Computed values

optB88-vdW gives the (11$\bar{2}$0) surface of Sn$_{2}$Ge$_{3}$C in P3m1 (slab thickness = 5.9 Å) (remark: doubtful: it includes the strain energy of another functional's geometry) a surface energy per unit area of 0.6 J/m². PET-OMat-S (machine-learned potential) gives the (100) surface of LaMnFeSi2 in I-4m2 (7.9 Å film) a surface energy per unit area of 1.6 J/m². HSE06 gives the (010) surface of Pd$_{6}$Ag$_{5}$Bi in Cmmm (slab thickness = 18.7 Å) (remark: doubtful: it includes the strain energy of another functional's geometry) a surface energy per unit area of 1.1 J/m². PBEsol gives the (100) surface of Ca$_{2}$BiF in P2$_{1}$/c (slab thickness = 8.8 Å) a surface energy per unit area of 0.5 J/m². vdW-DF2 gives the (110) surface of Hf3Zn2 in P4/mmm (9.1 Å film) (remark: doubtful: it includes the strain energy of another functional's geometry) a surface energy per unit area of 1.4 J/m². AM05 predicts that the (10$\bar{1}$1) surface of HfMn$_{6}$Sn$_{6}$ in P6/mmm (slab thickness = 4.1 Å) (remark: doubtful: it includes the strain energy of another functional's geometry) has a surface energy per unit area of 1.5 J/m². SOGGA gives the (10-10) facet of trigonal Cs2ThI6 in P-3m1, trigonal (21.7 Å slab) (remark: doubtful: it includes the strain energy of another functional's geometry) a surface energy per unit area of 0.1 J/m². HSE06 predicts that the (110) surface of SrBiF$_{5}$ in C2/c (slab thickness = 8.4 Å) has a surface energy per unit area of 0.3 J/m². SOGGA gives the (11$\bar{2}$0) surface of AgCuZn$_{2}$ in R$\bar{3}$m (slab thickness = 5.5 Å) (remark: doubtful: it includes the strain energy of another functional's geometry) a surface energy per unit area of 1.3 J/m². N12 predicts that the (110) surface of Sr$_{2}$In$_{3}$Bi$_{2}$ in C2/m (slab thickness = 14.2 Å) (remark: doubtful: it includes the strain energy of another functional's geometry) has a surface energy per unit area of 0.4 J/m². PET-OMAD-S (machine-learned potential) predicts that the (001) surface of Pd$_{2}$In in Pnma (slab thickness = 12.4 Å) has a surface energy per unit area of 1.4 J/m². HISS gives the (10$\bar{1}$0) surface of rubidium nickel tribromide in P6$_{3}$/mmc (slab thickness = 12.5 Å) (remark: not the ground state; doubtful: it includes the strain energy of another functional's geometry) a surface energy per unit area of 0.1 J/m². PBEsol predicts that the (11$\bar{2}$0) surface of Y$_{4}$PdCu$_{2}$Zn in R$\bar{3}$m (slab thickness = 4.9 Å) has a surface energy per unit area of 1.2 J/m². PBEsol gives the (010) surface of Cu$_{2}$HgGeSTe$_{3}$ in Cm (slab thickness = 8.5 Å) a surface energy per unit area of 0.4 J/m². EAM (force field) gives the (10-10) surface of Ti3Al in P63/mmc (9.9 Å film) a surface energy per unit area of 1.4 J/m². r2SCAN gives the (101) surface of Ti$_{5}$In$_{4}$Al in P4/mmm (slab thickness = 5.8 Å) a surface energy per unit area of 1.8 J/m². r2SCAN predicts that the (111) surface of nickel (slab thickness = 10.0 Å) (remark: doubtful: it includes the strain energy of another functional's geometry) has a surface energy per unit area of 2.1 J/m². In the lab, Ni (Fm-3m) shows a mean surface energy of 1.73 J/m². HSE06 gives the (010) surface of HgIn2PbCl4 in C2/m (10.8 Å film) a surface energy per unit area of 0.1 J/m². PBEsol predicts that the (110) surface of Ta2WAl in P4/mmm (7.0 Å film) has a surface energy per unit area of 2.4 J/m². PET-MAD-S 1.6 (machine-learned potential) predicts that the (11$\bar{2}$0) surface of Al$_{2}$B$_{2}$P$_{3}$As in P3m1 (slab thickness = 5.3 Å) has a surface energy per unit area of 0.6 J/m². r2SCAN+rVV10 predicts that the (010) surface of Ni$_{3}$Sn$_{2}$Sb$_{2}$ in Cm (slab thickness = 4.0 Å) has a surface energy per unit area of 1.1 J/m². r2SCAN+rVV10 predicts that the (10$\bar{1}$0) surface of RhGe$_{4}$ in P3$_{1}$21 (slab thickness = 3.6 Å) has a surface energy per unit area of 1.2 J/m². r2SCAN gives the (110) surface of YRhSb in F$\bar{4}$3m (slab thickness = 11.4 Å) a surface energy per unit area of 1.1 J/m². PBEsol+SOC predicts that the (110) surface of TaRuFeAl in F$\bar{4}$3m (slab thickness = 4.2 Å) (remark: doubtful: it includes the strain energy of another functional's geometry) has a surface energy per unit area of 2.8 J/m².